Calculated properties

PtPoO4 in P21212 by r²SCAN+rVV10 => net magnetization 0.0 Bohr magnetons per atom
MgTiF₆ in Imma by DFT-r2SCAN => crystal density 2.20 g/cm³, cohesive energy of the solid 5.14 eV atom⁻¹
AgInSe2 in Pna21 by DFT-PBE => E_form -0.4 eV atom⁻¹ [observed: AgInSe2 (I-42d): formation enthalpy = -241.8 kJ/mol, or -0.6265 eV/atom]
La2IrO6 in P-3 by DFT-r2SCAN => net magnetization 0.0 Bohr magnetons per atom
GdB₂ in P6/mmm by DFT-r2SCAN => maximum magnetic moment on an individual atom 7.10 Bohr magnetons, magnetization 2.31 T, magnitude of the spin polarisation P at the Fermi energy 37 %, energy change from FM to the most stable non-FM ordering 15 meV per magnetic atom
MgTi₄MnBi₂ in I4/mcm, double counting: fixed, kelvin: 600 by PBEsol+DMFT at 600 K with a fixed double counting => minimum of the magnetic-ion character at the VBM and at the CBM (DMFT, 0 if gapless or if the gap is set by a wide band) 0.0 %
Nb₂CrB₆ in P6/mmm, nonmagnetic calculation by DFT-r2SCAN => crystal density 6.48 g/cm³, cohesive energy of the solid 6.51 eV atom⁻¹, total DOS at the Fermi energy 0.551 per eV per atom
Ag2PtI6 in P-31m by r²SCAN+D4 => monolayer ionization potential 5.82 eV, 2D magnetization M2D of a freestanding layer 0 μB per nm², calculated smallest direct bandgap minus fundamental bandgap of an isolated layer 0.01 eV, calculated bandgap difference ΔEg (isolated layer minus bulk crystal) 0.26 eV, vacuum potential step across an isolated monolayer 0.00 eV